DFT results

TM predicts that KRuBi2O6 (space group R3) (remark: doubtful) has a volume of 15.2 Å³/atom.

r²SCAN-L gives hexagonal NbHfCS (space group P6_3mc, No. 186) (remark: doubtful: it includes the strain energy of another functional's geometry) an energy relative to the P-6m2 order of 0.028 meV/atom.

TASK predicts that rhombohedral YClAt2 (space group R3m, No. 160) (cell parameters taken from LaClAt2) has a mean electron effective mass of 1.38 m_e.

rVV10 predicts that monoclinic C3H6CrN2O6 (space group P2_1/m, No. 11) has a theoretical band gap of 1.25 eV.

PET-MAD-S 1.6 (machine-learned potential) predicts that hexagonal nickel trialuminide (space group P6_3/mmc, No. 194) has a volume of 14.2 Å³/atom.

r²SCAN gives rhombohedral Al2PbZrO6 (aluminum lead zirconium oxide) (space group R3, No. 146) (ordered, space group R3, 50% unlike pairs) an energy relative to the R3 order with 100% unlike pairs of 64.17 meV/atom.

PBEsol gives hexagonal ordered Ba0.5Sr0.5ZnSi (space group P-6m2, No. 187) a density of states within about 0.4 eV of the Fermi level of 0.432 states/eV per atom.

PBEsol gives LuFeC2 (space group P4/nmm) (remark: without LO-TO splitting) a highest zone-center phonon frequency of 1089 cm-1.

r²SCAN+rVV10+SOC gives monoclinic Sn4H8N2S2 (space group C2/c, No. 15) a formation energy of 0.20 eV/atom.

rev-vdW-DF2 predicts that rhombohedral Zn2SbV3O8 (space group R-3m, No. 166) (remark: not the ground state) has a net magnetic moment of 0.42 μB/atom.

r²SCAN gives rhombohedral lead zirconate (space group R-3, No. 148) (+0.5% uniaxial strain parallel to [0001]) a mean electron effective mass of 0.99 m_e.

HSE03 predicts that Al3In2N5 (space group Immm) has a theoretical band gap of 3.06 eV.

GAM predicts that tetragonal Mo-Ir-Rh-Cu compound Mo4IrRhCu2 (space group P4/mmm, No. 123) (-4.5% biaxial (001) strain at constant perpendicular cell length) has a density of states within about 0.2 eV of the Fermi level of 1.066 states/eV per atom, an energy relative to the unstrained cell of 108.0 meV/atom and a mean in-plane stress, positive in tension of -29.26 GPa.

r²SCAN gives TaWNb2Si4P4 (space group I4mm) a density of states within about 0.4 eV of the Fermi level of 0.215 states/eV per atom, a shear modulus (Hill average) of 124.8 GPa, a Young's modulus (Hill average) of 306.3 GPa, an elastic constant C11 of 375.9 GPa, an elastic constant C12 of 63.39 GPa and an elastic constant C13 of 98.00 GPa.

QSGW predicts that hexagonal AsSeBr (space group P6_3mc, No. 186) has a theoretical smallest direct gap of 2.173 eV.

PBEsol gives orthorhombic Ba-Sr-Pd-Pt compound Ba4Sr6PdPt (space group Pmmm, No. 47) a formation energy of -0.25 eV/atom.

rev-vdW-DF2 predicts that TiReS4 (space group P-3m1) has a volume of 18.4 Å³/atom.

PBEsol predicts that MnZn13 (space group C2/m) has a density of states within about 0.4 eV of the Fermi level of 0.293 states/eV per atom, a spin polarisation near the Fermi level of -13.34 % and a largest spin moment on one atom of 1.396 μB.

PBEsol gives Ta3FeCo7Sn (space group R3m) (at 3 GPa) a density of states within about 0.4 eV of the Fermi level of 1.248 states/eV per atom, a spin polarisation near the Fermi level of -21.32 % and a largest spin moment on one atom of 1.548 μB.

PBEsol gives tetragonal ordered Ta0.1Nb0.9 (space group P4/mmm, No. 123) (-1% (001) biaxial strain) a mean in-plane stress, positive in tension of -2.409 GPa.

MS-B86bl predicts that monoclinic ordered Ga2.5Al0.5NAs2 (space group Cm, No. 8) (-1.5% uniaxial strain parallel to [001]) (remark: doubtful: the average over energy may be far from the value at the Fermi level itself, and can even change the other way) has a density of states within about 0.4 eV of the Fermi level of 0.031 states/eV per atom.

r²SCAN gives trigonal In4NPAs2 (space group P3m1, No. 156) (under 4 GPa) a lattice constant a of 4.011 Å, a lattice constant c of 13.28 Å, a density of 5.869 g/cm³, a mean distance to the nearest neighbour of 2.402 Å, a shortest distance from P to its first shell of neighbours of 2.484 Å and a longest distance from P to its first shell of neighbours of 2.507 Å.

r²SCAN gives tetragonal Ag4WO5 (silver tungsten oxide) (space group I4/m, No. 87) (+1% (001) biaxial strain) a volume of 14.0 Å³/atom.

PBEsol gives tetragonal Ce-Ir-Al-Ga compound CeIrAl4Ga2 (space group P4/mmm, No. 123) a lowest optical phonon at the zone centre (negative if imaginary) of 77.20 cm⁻¹.